FeAl (iron monoaluminide), (110)-oriented film, t ≈ 8 Å, outermost Al atoms replaced with Sn / DFT (LDA) / electronic density of states near the Fermi level (within about 0.2 eV) 1.051 states/eV per atom / spin polarization ratio near the Fermi energy -45.95 % / highest spin magnetic moment among all atomic sites 2.192 μ_B
LiGaS2 [P-3m1] / PET-OMAD-S (machine-learned potential) (remark: without LO-TO splitting) / highest phonon wavenumber at q = 0 (without LO–TO splitting) 364 cm-1
beta-germanium nitride [P63/m], neutral v_N center (site 2 of 2), calculated in a cell of 28 atoms / DFT-PBEsol (remark: doubtful) / M_tot per cell 0.485 μ_B / highest spin magnetic moment among all atomic sites 0.039 μ_B
lonsdaleite (carbon) [P63/mmc], (0001) surface, slab thickness 12.5 Å, H-passivated / DFT (LDA) / E_vac − E_CBM 0.95 eV
ordered HgSe0.25S0.75 [Pmm2] / DFT-PBEsol / K0 58 GPa
AlP [I-4m2], neutral H interstitial, under -2% of biaxial strain in the (001) plane, 32-atom cell, Al-rich / PBE+D3(BJ) (remark: doubtful: it includes the strain energy of another functional's geometry) / energy of formation 2.06 eV
Ta2VSi3C6 [P3m1], N_C center (next to 3 Si and 1 V), dopant: N, 16.7% / r²SCAN+D3(BJ)-ATM / electronic density of states near the Fermi level (within about 0.4 eV) 0.343 states/eV per atom / spin polarization ratio near the Fermi energy 19.30 % / M_tot per cell 1.384 μ_B / highest spin magnetic moment among all atomic sites 0.951 μ_B
high-temperature lanthanum borate(010) surface, d_slab = 10.3 Å / DFT-PBE / E_surf 0.97 J m-2
CoNiSi2(100) surface [P21], d_slab = 13.2 Å / DFT-PBE (remark: doubtful: it includes the strain energy of another functional's geometry) / E_surf 1.71 J m-2
AlB2-type yttrium diboride [P6/mmm], neutral v_Y center, calculated in a cell of 24 atoms / DFT-r2SCAN / average outward relaxation of the first-neighbor shell around the defect 0.001 Å / maximum displacement of a host atom from its unrelaxed position 0.039 Å
Pd4Se(001) surface [P-421c], d_slab = 11.3 Å / DFT-r2SCAN (remark: doubtful: it includes the strain energy of another functional's geometry) / E_surf 1.25 J m-2
TiCo2Al(110) surface [P4/mmm], d_slab = 8.3 Å / DFT-PBE / WF 4.47 eV